With r2SCAN meta-GGA, we obtain for Sb(BF$_4$)F$_4$ (space group P2$_1$/c, #14) a magnetic moment of 0.00 μB/atom.

Calculations on CuSi26C27 (space group F-43m) with r2SCAN meta-GGA yield a magnetic moment of 0.00 μB/atom.

Calculations on Ti$_4$N$_3$ (space group C2/m, #12) with r2SCAN meta-GGA yield a theoretical density of 5.15 g/cm3, an energy relative to competing phases of 1 meV/atom, a cohesive energy per atom of 6.50 eV atom⁻¹ and a density of states at the Fermi level of 0.48 per eV per atom.

Calculations on Sc$_6$Se$_2$S (space group P$\bar{3}$1m, #162) with r2SCAN+rVV10 yield a largest local moment of 0.30 μ_B, a spontaneous magnetization of 0.00 T, a magnitude of the spin polarization at the Fermi level of 0.00 % and an energy advantage of parallel spin alignment over the best alternative arrangement of -12 meV per magnetic atom.

With r2SCAN meta-GGA, we obtain for the point defect S$_{\mathrm{i}}$ in Tb$_4$Pb$_2$C (space group I4/mmm, #139) (remark: 4f moments left out) a S binding energy (one added atom) of 1.44 eV, a ΔV$_{rel}$(S_i) of 12.6 Å3 and a change in total magnetic moment of the cell on adding one S atom of 0.00 μ_B.

With r2SCAN+rVV10, we obtain for ZrF$_4$ (space group I4/mmm, #139) an area-normalized exfoliation energy of 40.6 meV/Å^2 and an E$_{exf}$ (no vdW term) of 26.78 meV/Å^2.

Calculations on BiAsS$_3$ (space group Pnma, #62) with DD-r2SCANH with spin-orbit coupling yield a lowest direct band-to-band transition energy minus band gap in DD-r2SCANH of 0.01 eV.

Calculations on BaGaAlSe$_4$ (space group P4/nbm, #125) with DD-r2SCANH with spin-orbit coupling yield a calculated E$_{gap}$ of 3.73 eV.

With HSE06 hybrid DFT, we obtain for IrPS (space group P213) a calculated E$_{gap}$ of 2.68 eV.

With r2SCAN, against HSE06's band edges, we obtain for aluminum at an interstitial site (Alᵢ) in monoclinic CdCu₂GeSeS₃ (space group Cm) a defect donor level below the conduction band edge of 0.24 eV, a defect acceptor level above the valence band edge of 1.17 eV and a depth of the deepest CTL from the closest band edge of 0.57 eV.

With r2SCAN meta-GGA, we obtain for Ruddlesden-Popper Sr$_2$MoO$_4$ (100) an E$_{surf}$ of 1.15 J/m2.

Calculations on BaMn$_3$O$_6$ (space group P2$_1$/c, #14) with r2SCAN meta-GGA yield a modulus of rigidity of 38 GPa and an E of 101 GPa.